With B2GP-PLYP-D3(BJ)//ωB97X-D3(BJ), we obtain for the gas-phase bond fission of ReO₂Cl yielding ReO₂ + Cl (remark: not checked against measurements) a bond cleavage energy at 0 K of 4.94 eV. With CCSD(T)//ωB97X-D3(BJ), we obtain for the gas-phase dissociation NtBu → tBu + N (parent molecule: tert-butylnitrene) (remark: not checked against measurements) a bond cleavage energy at 0 K of 2.99 eV. With ωB97M-V//ωB97X-D3(BJ), we obtain for the gas-phase dissociation Si(SiMe3)Cl2 → SiCl2 + SiMe3 (remark: not checked against measurements) a bond cleavage energy at 0 K of 1.69 eV. Calculations on the gas-phase dissociation IrCl4 → IrCl3 + Cl with B2GP-PLYP-D3(BJ)//ωB97X-D3(BJ) (remark: not checked against measurements) yield a bond cleavage energy at 0 K of 2.26 eV. Calculations on the gas-phase dissociation InBr3(thf) → InBr2(thf) + Br (thf: tetrahydrofuran) with B2GP-PLYP-D3(BJ)//ωB97X-D3(BJ) (remark: not checked against measurements) yield a bond cleavage energy at 0 K of 3.45 eV. Calculations on the gas-phase bond fission of RuI(CO)₂ yielding Ru(CO)₂ + I with B2GP-PLYP-D3(BJ)//ωB97X-D3(BJ) (remark: not checked against measurements) yield a bond cleavage energy at 0 K of 2.67 eV. Calculations on the dissociation of gaseous FeCl into Fe and Cl atoms with B2GP-PLYP-D3(BJ)//ωB97X-D3(BJ) (remark: not checked against measurements; a ground state's spin is unsure) yield a bond cleavage energy at 0 K of 3.39 eV. Calculations on the gas-phase dissociation ScCl2(OMe) → ScCl2 + OCH3 with CCSD(T)//ωB97X-D3(BJ) (remark: not checked against measurements) yield a bond cleavage energy at 0 K of 5.51 eV. With ωB97M-V//ωB97X-D3(BJ), we obtain for the gas-phase dissociation NbF2Cl3 → NbF2Cl2 + Cl (remark: not checked against measurements) a bond cleavage energy at 0 K of 3.11 eV. With B2GP-PLYP-D3(BJ)//ωB97X-D3(BJ), we obtain for the gas-phase dissociation MoHF5 → MoHF4 + F (remark: not checked against measurements) a bond cleavage energy at 0 K of 3.39 eV. With r2SCAN-D4//ωB97X-D3(BJ), we obtain for the gas-phase dissociation Hf(MeCp)Me(OMe) → Hf(MeCp)Me + OCH3 (remark: not checked against measurements) a bond cleavage energy at 0 K of 5.22 eV. Calculations on the gas-phase dissociation SnBr → Sn + Br with ωB97M-V//ωB97X-D3(BJ) (remark: not checked against measurements; an atom's spin-orbit lowering may be too small) yield a bond cleavage energy at 0 K of 3.29 eV. With CCSD(T)//ωB97X-D3(BJ), we obtain for the gas-phase bond fission of Se(CF₃)Cl yielding Se(CF₃) + Cl (remark: not checked against measurements) a bond cleavage energy at 0 K of 2.55 eV. With r2SCAN-D4//ωB97X-D3(BJ), we obtain for the gas-phase dissociation MoHF3 → MoF3 + H (remark: not checked against measurements) a bond cleavage energy at 0 K of 2.53 eV. Calculations on the gas-phase dissociation TeMe2 → TeMe + CH3 with CCSD(T)//ωB97X-D3(BJ) (remark: not checked against measurements) yield a bond cleavage energy at 0 K of 2.19 eV. With ωB97M-V//ωB97X-D3(BJ), we obtain for the gas-phase bond fission of BOF yielding BO + F (remark: not checked against measurements) a bond cleavage energy at 0 K of 6.98 eV.